First-principles data

Q: What does PBE give for Sc2Se2Te (R3m, No. 160)?
A: The computed band gap is 0.16 eV.

Task: estimate the PBEsol+D3(BJ) result for GaInO3 (R32, No. 155).
Answer: computed band gap 1.22 eV
Experimentally, GaInO3 (β-Ga2O3 type, C2/m) has a band gap of 3.3 eV (approximate).

Q: What does LDA give for W2Mo2Ge3Si5 (Pm) (+3% uniaxial strain along [010], other dimensions held) (remark: doubtful: the average over energy may be far from the value at the Fermi level itself, and can even change the other way)?
A: The density of states within about 0.4 eV of the Fermi level is 0.177 states/eV per atom.

Q: What does PBE+U give for Sn2ZrTiO6 (P4/mmm)?
A: The hole mass (harmonic mean over directions) is 0.354 m_e.

Q: What does PET-OMat-S (machine-learned potential) give for Al2NP (P3m1, No. 156) (sheared by +4.5% between the [0001] and [1-100] axes)?
A: The lowest optical phonon at the zone centre (negative if imaginary) is 152.0 cm⁻¹.

Q: What does LDA give for CoFe3 (Cmmm, No. 65)?
A: The lattice constant a is 2.743 Å, the lattice constant b is 3.900 Å, the lattice constant c is 7.799 Å, the density is 9.013 g/cm³ and the mean distance to the nearest neighbour is 2.382 Å.

Q: What does HSE06 give for HfGe2SiO8 (Cmm2)?
A: The computed smallest direct gap is 4.161 eV.

Task: estimate the GFN1-xTB (tight binding) result for Al3P2As (P3m1, No. 156) (+1.5% [0001] uniaxial strain).
Answer: lowest optical phonon at the zone centre (negative if imaginary) 61.16 cm⁻¹

Q: What does PBEsol give for pyrochlore Ta2Cd2O7?
A: The electron effective mass is 0.30 m_e.

Task: estimate the MS2 result for Co6TiTa (P-6m2, No. 187) (using the TaVCo6 cell parameters).
Answer: density of states within about 0.2 eV of the Fermi level 0.664 states/eV per atom

Task: estimate the PBE result for ZnBaO2 (P3_121, No. 152) (under biaxial strain of +1.5% in the (0001) plane, other dimensions fixed).
Answer: mean distance to the nearest neighbour 2.160 Å, shortest distance from Zn to its first shell of neighbours 1.970 Å and longest distance from Zn to its first shell of neighbours 2.079 Å

Q: What does PBE+SOC give for BiCu (R-3m, No. 166) (using the CuIn cell parameters)?
A: The density of states within about 0.2 eV of the Fermi level is 0.318 states/eV per atom and the mean Fermi velocity is 12.54 10⁵ m/s.